Computed values

Q: What does r2SCAN give for BeMgGe₂As₄ (I4̄2m, tetragonal) (remark: without LO-TO splitting)?
A: The highest zone-center phonon is 505 cm⁻¹.

Q: What does PET-MAD-S 1.6 (machine-learned potential) give for LaYSnSe (R3m, rhombohedral) (remark: without LO-TO splitting)?
A: The highest zone-center phonon is 162 cm⁻¹.